DFT results

crystal	case	functional	remark	activation energy relative to the separately adsorbed reactants [eV]
elementary step CHCHCHCCHCH* + O* → CHCHCCHCHC* + OH* on Rh(100)	-	optB88-vdW//rev-vdW-DF2	the same calculation in rev-vdW-DF2 missed its lab check	0.69
the reaction Ir(acac)(CO)2* + H* → Ir(CO)2* + Hacac* on Ir(211) precovered with 5.5 H per nm²	1.82 nm² cell, Hacac: acetylacetone (enol), acac: acetylacetonate	r2SCAN+rVV10//rev-vdW-DF2	the same calculation in rev-vdW-DF2 missed its lab check on clean surfaces' barriers; an adsorbed state may be short-lived; the barrier may be too low, as DFT didn't follow the whole path; DFT didn't follow the whole path	1.26
the reaction Ru(CH2CHCHCH2)(PhEt)* + O* → Ru(PhEt)* + CH2CHCHCH2O* on Ru(10-11)	PhEt: ethylbenzene	RPBE//rev-vdW-DF2	an adsorbate's ring lies on the surface, and has nearly left its metal; the barrier may be far too high, as the path may not begin at the reactant's lowest pose; an earlier saddle may be higher	2.17
reaction ZrCp2Cl2* + H* → ZrCp2Cl* + HCl* on Al-terminated D023-ZrAl3(110)	-	optB88-vdW//rev-vdW-DF2	the same calculation in rev-vdW-DF2 missed its lab check; the path's real top is probably higher; only an estimate, as no saddle converged	1.71
reaction TiI4* + SiCl3* → TiI3* + SiCl3I* on the Si/Ti-terminated Ti5Si3(0001) surface	-	r2SCAN+rVV10//rev-vdW-DF2	the same calculation in rev-vdW-DF2 missed its lab check; run without spin, with rev-vdW-DF2's change with spin added; the program warned about an electronic state; the barrier may be too low, as DFT didn't follow the whole path	1.72
the reaction TiCpCl3* + H* → TiCl3* + CpH* on Si-terminated C54-TiSi2(111) precovered with 13.9 H per nm²	1.36 nm² cell	optB88-vdW//rev-vdW-DF2	the same calculation in rev-vdW-DF2 missed its lab check on clean surfaces' barriers; the surface itself rearranges; the barrier may be too high, as the path starts above the reactants' lowest state; the layer rearranges into a higher form than its reference, and a lower one may exist; may include a further rebuilding of the surface; only an estimate, as no saddle converged; further bonds break past the saddle	4.28
reaction Zr(CH3)* + H* → Zr* + CH4* on Si-terminated ZrSi2(021) (axes c < a < b)	-	r2SCAN+rVV10//rev-vdW-DF2	the same calculation in rev-vdW-DF2 missed its lab check; only an estimate, as no saddle converged	1.03
Hf(CH3)* + H* ⟶ Hf* + CH4* over the Si termination of HfSi(210) (axes b < c < a)	-	RPBE//rev-vdW-DF2	the saddle is only one stage's, and another may be higher; a lower minimum lies just before the saddle; DFT didn't follow the whole path	0.61
reaction Pt(MeCp)(CH3)3* + O* → Pt(cyclo[C(CH2)CHCHCHCH])(CH3)3* + OH* on Pt(111)	-	rev-vdW-DF2	this method missed its lab check	0.75
reaction AlH3* + NiCl2* → AlH3Cl* + NiCl* on the Al-terminated Ni2Al3(10-11) surface	-	rev-vdW-DF2	this method missed its lab check	0.56
reaction of surface-bound Mo(NH)F4 with one hydrogen adatom that leaves Mo(NH)F3 and HF adsorbed on the Mo/N-terminated (001) face of beta-phase Mo2N	-	rev-vdW-DF2	this method missed its lab check; only an estimate, as no saddle converged	2.05
WOCl4_ads + H_ads → WOCl3_ads + HCl_ads on the Si-terminated tetragonal WSi2(112) surface pre-covered by 7.2 hydrogen atoms per square nanometre	simulation cell of 1.24 nm² in the surface plane	rev-vdW-DF2	this method missed its lab check on clean surfaces' barriers; the layer rearranges into a higher form than its reference, and a lower one may exist; the barrier may be too high, as the path starts above the reactants' lowest state; the barrier may be too low, as DFT didn't follow the whole path; DFT didn't follow the whole path; further bonds break past the saddle	2.03
reaction MoF5* + SiH3* → MoF4* + SiH3F* on the Si-terminated Mo5Si3(110) surface	-	optB88-vdW//rev-vdW-DF2	the same calculation in rev-vdW-DF2 missed its lab check	1.82
elementary step CH3N(CH)CH2CH(CH3)O* + O* → CH3N(C)CH2CH(CH3)O* + OH* on Ni(111)	-	optB88-vdW//rev-vdW-DF2	the same calculation in rev-vdW-DF2 missed its lab check; only an estimate, as no saddle converged	0.71
reaction Cu(CH3)* + H* → Cu* + CH4* on Al/Cu-terminated η2-CuAl(001) (axes b < c < a)	-	rev-vdW-DF2	this method missed its lab check; a lower minimum lies just before the saddle	1.10
elementary step Mo(CH3)Cl4* + H* → MoCl4* + CH4* on Mo(111)	-	optB88-vdW//rev-vdW-DF2	the same calculation in rev-vdW-DF2 missed its lab check; the path may rise further; a lower minimum lies just before the saddle; only an estimate, as no saddle converged; further bonds break past the saddle; the top lies below the separated reactants or products	0.17
reaction Cu(P(CH3)3)(Cp)* + H* → Cu(P(CH3)3)* + CpH* on Cu(111)	-	optB88-vdW//rev-vdW-DF2	the same calculation in rev-vdW-DF2 missed its lab check; only an estimate, as no saddle converged	0.73
reaction SiH4* + Cl* → SiH3* + HCl* on Ru/Si-terminated CsCl-type RuSi(110) precovered with 7.2 Cl per nm²	simulation cell of 0.97 nm² in the surface plane	optB88-vdW//rev-vdW-DF2	the same calculation in rev-vdW-DF2 missed its lab check on clean surfaces' barriers; the surface itself rearranges; the layer rearranges into a higher form than its reference, and a lower one may exist	0.89
NH* + O* → OH* + N* on HfN (100), mixed Hf–N terminated surface	-	optB88-vdW//rev-vdW-DF2	the same calculation in rev-vdW-DF2 missed its lab check	1.01
reaction AlH(CH3)2* + RuF5* → AlH(CH3)2F* + RuF4* on the Al/Ru-terminated RuAl(110) surface	-	RPBE//rev-vdW-DF2	close to its periodic image, so may depend on the cell's size; only an estimate, as no saddle converged	1.04
the reaction TiCp2(NH)* + H* → TiCp(NH)* + CpH* on N/Ti-terminated TiN(100)	-	optB88-vdW//rev-vdW-DF2	the same calculation in rev-vdW-DF2 missed its lab check; only an estimate, as no saddle converged	0.72
the reaction TiBr4* + Al* → TiBr3* + AlBr* on Al-terminated Al3Ti(110) precovered with 17.1 Al per nm²	1.4 nm² cell	RPBE//rev-vdW-DF2	the surface itself rearranges; the layer rearranges into a higher form than its reference, and a lower one may exist; the path may rise further; only an estimate, as no saddle converged; the top lies below the separated reactants or products	-0.18